Simulation summary

Task: estimate the DFT-r2SCAN result for N at the Σ11 (332) symmetric tilt grain boundary about [1-10] in bcc Mo (one solute atom per 0.93 nm²) (remark: not checked against measurements).
Answer: solute energy at the most stable free-surface site on either side of the fracture, relative to interstitial solution in bulk Mo (negative = segregates) -2.40 eV